{"compound": "orthorhombic VHf2NbC4", "space_group": "Pmmm, No. 47", "method": "DFT-PBEsol", "Debye temperature from elastic constants [K]": 654.8}
{"compound": "Mg4PAsI2", "space_group": "P2/m", "method": "hybrid DFT (HSE06)", "compression modulus [GPa]": 45}
{"compound": "orthorhombic Ta3Cr", "space_group": "Immm, No. 71", "system": "constrained to the V3Cr lattice", "method": "HISS", "remark": "doubtful: it relaxed to a cell whose proportions differ from the given one's by over 8%", "calculated electronic band gap [eV]": 0.00}
{"compound": "tetragonal MgPt2In", "space_group": "I4/mmm, No. 139", "method": "hybrid DFT (HSE06)", "compression modulus [GPa]": 153}